## gas-phase reaction PCl2(NHtBu) → PCl2 + NHtBu
r2SCAN-D4//PBE0-D3(BJ) results
remark: not checked against measurements
bond dissociation enthalpy at 298 K: 296.2 kJ mol⁻¹

## SiF adsorbed on the Si-terminated NbSi2(10-12) surface
r2SCAN+rVV10//rev-vdW-DF2 results
remark: the same calculation in rev-vdW-DF2 missed its lab check
formation energy E_f with respect to gaseous HF, SiH4 and H2: -1.92 eV

## hydrogenated amorphous silicon carbide (SiC:H) with 42% H (modelled as Si40C44H60), one CO2 molecule, at one cell's bottleneck, centred 1.55 Å from the nearest atom of the undisturbed glass, closest contact O to H 1.92 Å
r2SCAN on r2SCAN+rVV10 geometries results
remark: not checked against measurements; the glass is a bond-switching model; for the intact gas, which may also react with the glass
energy barrier for permeation from the gas phase to the highest saddle point on the most favourable path through the glass: 2.50 eV
migration energy Em (deepest site to the peak of the lowest-barrier path across the glass): 1.67 eV

## gaseous W(CO)2(NH3), name: amminedicarbonyltungsten
ωB97M-V without VV10//ωB97X-D3(BJ) results
remark: not checked against measurements
α_iso (static, electronic): 15.9 Å³